Simulation summary

Crystal & Symmetry & Functional & Result & experimental value \\
\hline
(10-12) KAcS$_2$ surface & P6$_3$/mmc & r2SCAN+rVV10 & surface energy 0.67 J/m² & - \\
SiS2 & P42/mcm & DFT-HSE06 & formation energy -0.76 eV per atom & SiS2 (Ibam): formation enthalpy -250.6 kJ/mol, or -0.8658 eV/atom (298 K) \\